Simulation summary

compound & space group & case & functional & computed bandgap [eV] \\
\hline
Ti3IrCo2 & P-3m1 & (10-10) slab, thickness t = 11.0 Å & vdW-DF-cx & 0.0 \\
YFe4Ge2 & - & (100)-oriented film, approx. thickness 7 Å, Si instead of the outermost Ge & HSE & 0.0 \\
Si3Ge2Sn & Cm & (010) surface, 8.0 Å film, hydrogen-capped & HSE & 1.7 \\
Cs2SrSn2S4 & C2/m & - & BLYP & 1.0 \\
Cu2ZnO3 & Pmmn & (100) slab, thickness t = 7.8 Å & GGA-PBEsol & 0.2 \\
LaNiAu2 & Cmcm & (010) slab, thickness t = 14.6 Å & HSE & 0.0 \\
WPd3 & I4/mmm & (100) slab, thickness t = 5.8 Å & HSE & 0.0 \\
Y4Co4InGa & C2 & - & HSE & 0.0 \\
La2CuSn6 & Amm2 & (010) surface, 8.9 Å film & HISS & 0.0 \\
MgBeZn2Te4 & P3m1 & (11-20) surface, 8.5 Å film & GGA-PBEsol & 2.3 \\
Zr3Au2Zn4 & - & (001)-oriented film, ~14 Å slab cut parallel to {10-11} of the hexagonal parent structure, with Hg occupying the outermost Zn sites & HSE12s & 0.0 \\
Ag2CuSnSe4 & I-4 & (100) slab, thickness t = 11.7 Å & HSEsol & 0.2 \\
K4OBr2 & I4/mmm & (100) surface, 5.1 Å film & HSE & 2.2 \\
MgLa4Cu & P4/mmm & (110) slab, thickness t = 10.4 Å & HSE & 0.0 \\
Sr2CoOsO6 & I4/m & - & r2SCAN+rVV10 & 0.0 \\
In2SbBi & I-42d & (110) slab, thickness t = 7.0 Å & GW (G0W0@r2SCAN) & 0.8 \\
Al4ZrTi2O12 & R-3 & - & mBJ & 4.1 \\
SrIr4Ga2Ge4 & I-42m & (001) slab, thickness t = 8.9 Å & HISS & 0.0 \\
Mg2Cu3Si & P63/mmc & - & TM & 0.0 \\
In6AlGaSb8 & Amm2 & - & PBEsol+D3 & 0.0 \\
Zr6CN2 & P-31m & (10-10) slab, thickness t = 4.9 Å & DFT-LDA & 0.0 \\
TiHf2PtSe8 & P2/m & - & HSE06+D3(BJ) & 0.5 \\
Ir8Si3Ge & Pm & - & HSEsol+SOC & 0.0 \\
La2PtPdP2 & Amm2 & - & HSE & 0.0 \\